Q: What does the study of adsorption in HSE06 (starting from r²SCAN+rVV10's structures) give for AuTlBr4(111) [C2/c]?
A: The HSE06 adsorption energy of CO is -0.06 eV.

Q: What does DFT-HSE06 give for Ba6Mo3O18S [R3]?
A: The calculated band gap in the presence of spin-orbit coupling is 4.13 eV, the crystallographic density D_x is 5.81 g/cm3 and the energy relative to competing phases is 142 meV atom⁻¹.